First-principles data

Crystal & Space group & Case & Functional & Remark & Largest local magnetic moment (spin contribution) [Bohr magnetons] \\
\hline
InNbO$_{3}$ & - & neutral indium-on-niobium antisite defect in a sheet, 30-atom supercell & hybrid DFT (HSE06) & doubtful: differences from other cells or methods may come from unequal k-meshes, smearings or other settings & 0.126 \\
CuTa$_{2}$O$_{6}$ & #2 & - & HSE12s & not the ground state & 0.840 \\
Cr2TeO6 & P42/mnm & (001) surface, 9.1 Å film & hybrid DFT (HSE06) & - & 2.584 \\
Rb$_{2}$VSe$_{5}$ & #5 & - & DFT (r2SCAN) & not the ground state & 1.045 \\
BaMg$_{2}$Sb$_{2}$ & #15 & substitutional tellurium impurity at the antimony site, site fraction 1/16 & DFT (r2SCAN) & - & 0.021 \\
K$_{2}$IrF$_{6}$ & #164 & - & GAM & - & 0.720 \\
Mn$_{2}$CuAs$_{2}$O$_{8}$ & #2 & - & optB88-vdW & - & 4.463 \\
Cs$_{12}$Pt$_{6}$CP$_{11}$ & #1 & - & DFT (r2SCAN) & - & 0.214 \\